DFT results

AM05 run on monoclinic Ga5InP4As2 (No. 6), neutral Ga vacancy defect (site 3 of 5), 24-atom cell, from the pure elements (remark: doubtful: it includes the strain energy of another functional's geometry) finished: formation energy = 2.84 eV
WC run on tetragonal Co2LaBP (No. 107), neutral B antisite on the P site, 25-atom cell, from the pure elements (remark: doubtful: it includes the strain energy of another functional's geometry) finished: formation energy = 1.64 eV
r2SCAN run on WRuCo2 (P4/mmm), neutral B interstitial, 32-atom cell, from the pure elements finished: formation energy = -0.52 eV
r²SCAN+rVV10 run on tetragonal ZnPd5Nb (No. 123), neutral Zn vacancy defect, 28-atom cell, from the pure elements finished: formation energy = 2.62 eV
PBEsol run on trigonal In3NiY3Si2 (No. 157), neutral Ni antisite on the In site, 27-atom cell, from the pure elements finished: formation energy = -0.11 eV
PET-MAD-S 1.6 (machine-learned potential) run on tetragonal Si4CGe3 (No. 115), neutral Ge vacancy defect (site 1 of 2), 64-atom cell, from the pure elements finished: formation energy = 2.03 eV
HSE06 run on tetragonal SnMnNa2Se4 (No. 81), neutral Na antisite on the Mn site, 32-atom cell, from the pure elements (remark: doubtful: it includes the strain energy of another functional's geometry) finished: formation energy = 1.31 eV
SevenNet-0 (machine-learned potential) run on tetragonal TiZrHf2O8 (No. 111), neutral interstitial Hf, 24-atom cell, from the pure elements finished: formation energy = 3.08 eV
r²SCAN+D3(BJ) run on monoclinic Hf3Se4Te2 (No. 12), neutral Hf vacancy defect (next to 6 Se), 27-atom cell, from the pure elements finished: formation energy = 6.87 eV
HSE06 run on monoclinic GaSn2CuO4 (No. 12), neutral Cu antisite on the Sn site, 32-atom cell, from the pure elements (remark: doubtful: it includes the strain energy of another functional's geometry) finished: formation energy = 1.42 eV
r²SCAN+rVV10 run on trigonal VHf5C2N4 (No. 156), neutral N vacancy defect (site 4 of 4), 48-atom cell, from the pure elements finished: formation energy = 2.26 eV
r²SCAN+SOC run on K2NbRuO6 (Fm-3m), neutral Nb vacancy, 40-atom cell, from the pure elements (remark: doubtful: it includes the strain energy of another functional's geometry) finished: formation energy = 10.59 eV